ordered Sb2S1.5Se1.5, two-dimensional crystal by DFT (PBE) -> length of lattice vector a 3.935 Å, b-axis length 9.568 Å, avg. NN distance rNN 2.588 Å, geometric thickness (center to center of the outermost atoms) 6.681 Å, minimum distance from Sb to its nearest neighbors 2.497 Å